Formula	Symmetry	Case	Theory	DOS near EF (about ±0.4 eV) [states/eV per atom]	Spin polarization P close to the Fermi level [%]	Maximum atom-resolved spin moment [μB]
Sc2VIr5B2	P4/mbm	Mn substituting for Ir (4-fold site), 1 in 20	r²SCAN	0.319	52.82	1.126